At the DFT (PBEsol) level, the Sr$_2$CeO$_4$ (1 0 0) surface (Pbam) (15.2 Å thick film) shows an E$_{surf}$ of 1.13 J/m2.